- amorphous InGaZnO4 quenched at 270 K/ps, O atom (bonded to 2 In and 1 Zn; 3.36 Å from the defect) at interstitial H (charge -1; as a hydroxyl; nearest metals Ga at 2.5 Å, In at 2.7 Å, Zn at 3.0 Å, In at 3.4 Å and In at 3.5 Å): r2SCAN (remark: such values missed their lab check; a learned potential made the glass; it may ionize in a larger cell; metals trap two of the electrons, and in HSE06 such forms are almost never as stable as charge +1) quadrupole coupling C_Q of ¹⁷O 5.64 MHz, field-gradient asymmetry η 0.44
- amorphous In-Ga-Zn-O (In:Ga:Zn = 5:1:3), O atom (bonded to 2 In and 2 Zn; 3.07 Å from the defect) at an O vacancy holding one H (charge +1; as H on metal; the missing O was bonded to 3 In and 1 Zn; nearest metals Zn at 1.6 Å, In at 2.1 Å, In at 2.6 Å, Zn at 3.0 Å and In at 3.0 Å): r2SCAN (remark: such values missed their lab check; a learned potential made the glass) quadrupole coupling C_Q of ¹⁷O -2.57 MHz, field-gradient asymmetry η 0.42
- amorphous In-Ga-Zn-O (In:Ga:Zn = 1:4:1), O atom (bonded to 2 Ga and 2 Zn; 3.70 Å from the defect) at interstitial H (charge -1; as a hydroxyl; nearest metals Ga at 2.4 Å, Ga at 2.4 Å, Ga at 2.5 Å, In at 2.7 Å and In at 2.9 Å): LAK on r²SCAN geometries (remark: such values missed their lab check; a learned potential made the glass; metals trap two of the electrons, and in HSE06 such forms are almost never as stable as charge +1; includes a lasting rearrangement of the glass) quadrupole coupling C_Q of ¹⁷O -2.30 MHz
- amorphous In-Ga-Zn-O (In:Ga:Zn = 3:2:1), O atom (bonded to 3 In and 1 Ga; 3.37 Å from the defect) at an O vacancy (charge +2; the missing O was bonded to 3 In and 1 Ga; nearest metals In at 2.1 Å, In at 2.5 Å, In at 2.5 Å, Ga at 2.8 Å and Ga at 3.7 Å): HSE06 on r²SCAN geometries (remark: such values missed their lab check; a learned potential made the glass) quadrupole coupling C_Q of ¹⁷O 1.77 MHz
- amorphous In-Ga-Zn oxide (In:Ga:Zn = 2:1:1), O atom (bonded to 2 In, 1 Ga and 1 Zn; 2.95 Å from the defect) at interstitial H (charge -1; as H on metal; nearest metals In at 1.8 Å, In at 1.9 Å, Ga at 2.8 Å, In at 3.4 Å and Ga at 3.5 Å): LAK on r²SCAN geometries (remark: such values missed their lab check; a learned potential made the glass; usually not the lowest form at this charge) quadrupole coupling C_Q of ¹⁷O -1.98 MHz
- In2O3 with an amorphous structure, O atom (bonded to 4 In; 2.56 Å from the defect) at an O vacancy (charge +2; the missing O was bonded to 4 In; nearest metals In at 2.3 Å, In at 2.5 Å, In at 2.5 Å, In at 2.6 Å and In at 3.1 Å): LAK on r²SCAN geometries (remark: such values missed their lab check; a learned potential made the glass) quadrupole coupling C_Q of ¹⁷O 1.71 MHz
- amorphous In-Ga-Zn-O (In:Ga:Zn = 3:1:2), O atom (bonded to 2 In and 2 Ga; to 3 In and 1 Ga without the defect; 2.94 Å from the defect) at interstitial H (charge -1; as a hydroxyl; nearest metals Zn at 2.2 Å, In at 2.4 Å, In at 2.6 Å, In at 2.7 Å and Ga at 3.0 Å): r2SCAN (remark: such values missed their lab check; a learned potential made the glass; metals trap two of the electrons, and in HSE06 such forms are almost never as stable as charge +1) quadrupole coupling C_Q of ¹⁷O 4.53 MHz, field-gradient asymmetry η 0.22
- amorphous In-Ga-Zn-O (In:Ga:Zn = 10:1:1), O atom (bonded to 4 In; 3.25 Å from the defect) at interstitial H (charge -1; as a hydroxyl; nearest metals In at 2.6 Å, In at 2.6 Å, In at 2.8 Å, In at 2.9 Å and In at 3.0 Å): HSE06 on r²SCAN geometries (remark: such values missed their lab check; a learned potential made the glass; it may ionize in a larger cell; metals trap two of the electrons, and in HSE06 such forms are almost never as stable as charge +1; includes a lasting rearrangement of the glass) quadrupole coupling C_Q of ¹⁷O -1.55 MHz
- amorphous In-Ga-Zn-O (In:Ga:Zn = 2:2:1), O atom (bonded to 1 In and 2 Ga; 3.44 Å from the defect) at interstitial H (charge -1; as a hydroxyl; nearest metals In at 2.6 Å, In at 2.8 Å, In at 2.9 Å, Ga at 3.0 Å and In at 3.1 Å): LAK on r²SCAN geometries (remark: such values missed their lab check; a learned potential made the glass; the structure isn't a minimum in HSE06; metals trap two of the electrons, and in HSE06 such forms are almost never as stable as charge +1; includes a lasting rearrangement of the glass) quadrupole coupling C_Q of ¹⁷O 5.10 MHz